the mean of r2SCAN and BEEF-vdW predicts that O/Pb(111) (ε = +3%) (remark: the structure didn't stay intact) has a O adsorption energy at 1/4 ML of -1.45 eV, a O adsorption energy from 1/4 to 1/2 ML of -1.27 eV, a O adsorption energy from 1/2 to 1 ML of -1.63 eV, a change in work function at 1/4 ML of -0.18 eV and an energy of swapping the top two layers under oxygen of 0.00 eV/atom.
r2SCAN (VASP, four layers) gives oxygen adsorbed on Tc(0001) a O adsorption energy at 1/4 ML of -3.76 eV, a O adsorption energy from 1/4 to 1/2 ML of -3.53 eV, a change in work function at 1/4 ML of 0.29 eV and a upright O vibration at 1/4 ML of 519 cm⁻¹.
BEEF-vdW (Quantum ESPRESSO) gives O on the Ru(0001)-supported Ir monolayer with an interlayer of Os (slab strained by -3%) a O adsorption energy at 1/4 ML of -1.18 eV, a O adsorption energy from 1/4 to 1/2 ML of -0.663 eV, a O adsorption energy from 1/2 to 1 ML of 0.478 eV and a upright O vibration at 1/4 ML of 483 cm⁻¹.
r2SCAN (VASP) gives oxygen on a monolayer of Fe on Cu on Fe(110) a O adsorption energy at 1/4 ML of -3.66 eV, a O adsorption energy from 1/4 to 1/2 ML of -2.24 eV, a O adsorption energy from 1/2 to 1 ML of -1.35 eV and a upright O vibration at 1/4 ML of 428 cm⁻¹.
the mean of r2SCAN and BEEF-vdW predicts that O$_{ads}$ on Ru(0001) covered with one monolayer of Re (strain = -2%) has a O adsorption energy at 1/4 ML of -3.17 eV, a O adsorption energy from 1/4 to 1/2 ML of -3.09 eV, a change in work function at 1/4 ML of 0.01 eV, a upright O vibration at 1/4 ML of 563 cm⁻¹ and an energy of swapping the top two layers under oxygen of 0.13 eV/atom.
PET-MAD (a learned potential) predicts that oxygen on a monolayer of Os on Ir on Pd(111) at +1.5% strain has a O adsorption energy at 1/4 ML of -3.96 eV, a O adsorption energy from 1/4 to 1/2 ML of -3.17 eV, a O adsorption energy from 1/2 to 1 ML of -2.71 eV and a upright O vibration at 1/4 ML of 486 cm⁻¹.
BEEF-vdW (VASP, free layers: 2, layers: 4) predicts that O/V(110) (ε = -3%) has a O adsorption energy at 1/4 ML of -4.76 eV and a change in work function at 1/4 ML of -0.10 eV.
BEEF-vdW (VASP, free layers: 2, k points: 12, layers: 4) predicts that oxygen adsorbed on Rh(111) has a O adsorption energy at 1/4 ML of -1.78 eV and a upright O vibration at 1/4 ML of 452 cm⁻¹.
PET-MAD (a learned potential) gives oxygen on a monolayer of Pb on Pb on Th(111) at +5.5% strain a O adsorption energy at 1/4 ML of -2.96 eV, a O adsorption energy from 1/4 to 1/2 ML of -2.82 eV, a O adsorption energy from 1/2 to 1 ML of -2.41 eV and a upright O vibration at 1/4 ML of 240 cm⁻¹.
the mean of r2SCAN and BEEF-vdW gives O/Zr(0001) (ε = -1.3%) a O adsorption energy at 1/4 ML of -5.96 eV, a O adsorption energy from 1/4 to 1/2 ML of -5.79 eV, a O adsorption energy from 1/2 to 1 ML of -5.13 eV and an energy of swapping the top two layers under oxygen of 0.00 eV/atom.
r2SCAN (our DFT code) predicts that oxygen adsorbed on Pt(111) has a O adsorption energy at 1/4 ML of -1.36 eV, a O adsorption energy from 1/4 to 1/2 ML of -0.753 eV, a O adsorption energy from 1/2 to 1 ML of 0.381 eV, a change in work function at 1/4 ML of 0.15 eV and a upright O vibration at 1/4 ML of 464 cm⁻¹.
the mean of r2SCAN and BEEF-vdW predicts that oxygen on a monolayer of Zn on Ru(0001) has a O adsorption energy at 1/4 ML of -1.83 eV, a upright O vibration at 1/4 ML of 417 cm⁻¹ and an energy of swapping the top two layers under oxygen of 0.40 eV/atom.